First-principles data

## wurtzite gallium nitride, point defect Mo_i, net spin 3 μB at charge +3 and 2 μB at charge +2
DD-r2SCAN results
mass-weighted displacement ΔQ between the charge states (+3/+2): 2.28 amu^½ Å
largest displacement of an atom between the charge states (+3/+2): 0.21 Å